Computed values

Crystal, Space group, System, Theory, Remark, Defect formation energy [eV]
Cd6SSe2Te3, C222, "neutral Se-site vacancy (V_Se), 24-atom cell, from the pure elements", DFT-HSE06, doubtful: it includes the strain energy of another functional's geometry, 2.90